Rh (Fm-3m), ledge along [001] on the (110)-oriented surface, not reconstructed, height of one monolayer / r²SCAN+rVV10 on rescaled PBEsol geometries (remark: this method missed its lab check; not converged with the slab's thickness or the k-mesh; run without spin, though a magnetic state lies lower; sensitive to numerical error, as the lowest step costs so little) / ratio of step energies (this one's per length to that of the step along [1-10]): 14.89